According to PBEsol, C4ScTa3 (Pm-3m, cubic) has a total magnetic moment per atom of 0.00 μB per atom.